{"formula": "As₃Ca₂Mg₂", "sg": "C2/m, no. 12", "case": "(010) surface plane, top layer As3Ca2Mg2, then As3Ca2Mg2, from the bulk band edges", "xc": "r²SCAN", "electron affinity [eV]": 3.33}
{"formula": "CrF₆Ta", "sg": "I4/mmm, no. 139", "case": "(112) surface plane, top layer half a layer of F, then F, from the bulk band edges", "xc": "HSE", "electron affinity [eV]": 2.40}
{"formula": "La2Mo3O12", "sg": "C2/c", "case": "(010) surface, ending in 2 O over 4 O, from the bulk band edges", "xc": "r²SCAN", "electron affinity [eV]": 4.05}
{"formula": "C₈HN₄O₂Rb", "sg": "P2₁/c, no. 14", "case": "(100) surface plane, top layer OH, then RbCN₂, from the bulk band edges", "xc": "HSE", "electron affinity [eV]": 3.67}
{"formula": "Ca₄N₂S", "sg": "Cmcm, no. 63", "case": "(001) surface plane, top layer Ca, then N, from the bulk band edges", "xc": "HSE", "electron affinity [eV]": 0.87}
{"formula": "GeSi7", "sg": "P-43m", "case": "(111) surface, ending in 4 Si over GeSi3, from the bulk band edges", "xc": "HSE", "electron affinity [eV]": 4.25}
{"formula": "Ba2Mg2P3", "sg": "C2/m", "case": "(001) surface, ending in P over Ba, from the bulk band edges", "xc": "r2SCAN+rVV10", "electron affinity [eV]": 2.40}
{"formula": "Ag₂O₄SiZn", "sg": "Pc, no. 7", "case": "(011) surface plane, top layer half a layer of Ag, then Ag and O, from the bulk band edges", "xc": "HSE", "electron affinity [eV]": 4.01}
{"formula": "As₂Ba₆NP", "sg": "P2₁/c, no. 14", "case": "(011) surface plane, top layer half a layer of Ba, then Ba, from the bulk band edges", "xc": "r2SCAN+rVV10", "electron affinity [eV]": 1.91}
{"formula": "Au₂F₈Pd", "sg": "P2₁/c, no. 14", "case": "(101̄) surface plane, top layer F, then AuF₂ (out of AuF₃), F (out of AuF₃) and Pd, from the bulk band edges", "xc": "r²SCAN", "electron affinity [eV]": 6.48}
{"formula": "AgPdF6", "sg": "P-1", "case": "(111) surface, ending in 0.5 F (out of AgPdF2) over half a plane of F, half a plane of AgPdF2, half a plane of F, 2 F, AgPdF1.5 (out of AgPdF2) and 2 F, from the bulk band edges", "xc": "r²SCAN", "electron affinity [eV]": 8.52}
{"formula": "Ba2NiF6", "sg": "I4/mmm", "case": "(103) surface, ending in half a plane of F over F and F, from the bulk band edges", "xc": "HSE", "electron affinity [eV]": 1.93}
{"formula": "CdK₂Pb", "sg": "Cmcm, no. 63", "case": "(001) surface plane, top layer K₂Pb, then Cd, from the bulk band edges", "xc": "HSE", "electron affinity [eV]": 2.64}
{"formula": "YBi(AsO4)2", "sg": "I-4m2", "case": "(100) surface, ending in 2 O over YBiAs2O4, from the bulk band edges", "xc": "r²SCAN", "electron affinity [eV]": 3.45}
{"formula": "Bi₂Pt₄Sb₂Ti₃", "sg": "I4̄2m, no. 121", "case": "(101) surface plane, top layer half a layer of Bi, then Pt, from the bulk band edges", "xc": "HSE", "electron affinity [eV]": 3.64}
{"formula": "Cs₄O₄Pb", "sg": "P2₁/c, no. 14", "case": "(100) surface plane, top layer Cs, then Cs and O, from the bulk band edges", "xc": "r2SCAN+rVV10", "electron affinity [eV]": 0.61}
{"formula": "AgGaS₄Zn₂", "sg": "I4̄2m, no. 121", "case": "(101) surface plane, top layer half a layer of Ag, then S, from the bulk band edges", "xc": "HSE", "electron affinity [eV]": 3.76}
{"formula": "F₄ORe", "sg": "C2/c, no. 15", "case": "(001) surface plane, top layer F (out of ReF₂), then O, F, Re, 2 F, F, F, ReF (out of ReF₂), F, O, O, F, ReF₂, O, F, F, Re, F, 2 F, 2 F, F, Re, F, F, O, ReF₂ and F, from the bulk band edges", "xc": "r2SCAN+rVV10", "electron affinity [eV]": 5.37}
{"formula": "Sr3IrO6", "sg": "P21/c", "case": "(10-1) surface, ending in O over O and O, from the bulk band edges", "xc": "HSE", "electron affinity [eV]": 3.96}
{"formula": "NiO₆P₂", "sg": "C2/c, no. 15", "case": "(111̄) surface plane, top layer O, then Ni (out of NiO), O, PO, O, O, O, PO, P (out of PO) and O, from the bulk band edges", "xc": "HSE", "electron affinity [eV]": 3.91}
{"formula": "Ag₂Cr₂O₇", "sg": "P1̄, no. 2", "case": "(101̄) surface plane, top layer O, then O and CrO, from the bulk band edges", "xc": "r²SCAN", "electron affinity [eV]": 6.00}
{"formula": "SnSr₂", "sg": "Pnma, no. 62", "case": "(101) surface plane, top layer Sr, then Sn, from the bulk band edges", "xc": "r²SCAN", "electron affinity [eV]": 2.53}
{"formula": "Rb2AgCl3", "sg": "Pnma", "case": "(100) surface, ending in Rb over Cl (out of AgCl), Rb, Cl, Ag (out of AgCl) and Cl, from the bulk band edges", "xc": "HSE", "electron affinity [eV]": 0.58}
{"formula": "CoH₂O₂", "sg": "C2/m, no. 12", "case": "(110) surface plane, top layer OH, then Co, from the bulk band edges", "xc": "r2SCAN+U+rVV10", "electron affinity [eV]": 1.35}